## Cr2InSe4 [I41/amd, #141], substitutional aluminum impurity at the indium site (Al_{In}), site fraction 1/4
HISS results
electronic DOS in a window of about ±0.4 eV centered on the Fermi energy: 0.040 states/eV per atom
DOS spin polarization near EF: 93.82 %
net μ_spin per cell: 28 μ_B
maximum site-projected spin moment: 3.705 μ_B

## AgAu3La4 [Pm, #6]
SevenNet-l3i5 (machine-learned potential) results
Hill shear modulus: 11.12 GPa
VRH-averaged elastic modulus E: 31.32 GPa
maximum zone-centre phonon frequency ω_max of the modelled cell: 108.1 cm^-1
mixing energy relative to LaAu and LaAg in the Pnma structure: 5.003 meV per atom
ν (Hill average): 0.408
polycrystalline longitudinal sound velocity: 2.792 km s⁻¹

## Hf2Se8TiZr, substitutional chlorine impurity at the selenium site (Cl_{Se}) (site 2 of 4) in a sheet, site fraction 1/16
DFT-r2SCAN results
energy of substitution: -0.68 eV

## Pd2AgSn2 [P-3m1], Sb substituting for Sn, 1 in 12
MGGAC results
electronic DOS in a window of about ±0.4 eV centered on the Fermi energy: 0.298 states/eV per atom

## GeSi2Ti2V [Cmmm, #65], (100) slab, 10.6 Å thick film
r2SCAN+SOC results
remark: doubtful: it includes the strain energy of another functional's geometry
specific surface energy: 1.56 J m⁻²

## BaInP [Pnma, #62], substitutional selenium impurity at the phosphorus site (Se_{P}), site fraction 1/8
DFT-r2SCAN results
energy of substitution: -0.74 eV

## Bi2CoHfSc3Zr2 [Amm2, #38]
DFT-r2SCAN results
a-axis length: 3.752 Å
lattice constant b: 13.68 Å
c lattice constant: 7.714 Å
mass density: 8.160 g cm⁻³
mean nearest-neighbour distance: 2.799 Å
average nearest-neighbor distance around Hf (CN = 2): 2.820 Å

## GdNaSe2 [R-3m, #166], (11-20) slab, 4.1 Å thick film
DFT-PBEsol results
specific surface energy: 0.62 J m⁻²

## InSe2Y [R3m, #160], neutral yttrium-site vacancy (V_{Y}), supercell size: 28 atoms, reference: pure elements
AM05 results
remark: doubtful: it includes the strain energy of another functional's geometry
formation enthalpy: 4.28 eV

## CoS2Te [R-3m, #166]
r2SCAN+rVV10 results
electronic DOS in a window of about ±0.4 eV centered on the Fermi energy: 0.392 states/eV per atom

## Ga3Al3P2As4 [Pm]
DFT-r2SCAN results
a-axis length: 5.598 Å
lattice constant b: 3.963 Å
c lattice constant: 11.88 Å

## Mg3La2Co2 [C2/m]
MACE-MPA-0 (machine-learned potential) results
volume: 22.5 Å^3/atom